With DD-PBE0 on HSE06 geometries, we obtain for a Cu interstitial in Si-I (charge 0, spin 1/2, about Td symmetry, nucleus: Si with 4 Si at 2.36 to 2.39 Å and 1 Cu at 2.71 Å, 2.71 Å from the atom with the most spin, mean of 6 alike) (remark: probably depends on the cell's size; the isotropic part lacks core polarization) a ²⁹Si Fermi contact term of -21.7 MHz and a b(²⁹Si) (A∥ = a + 2b) of -0.18 MHz.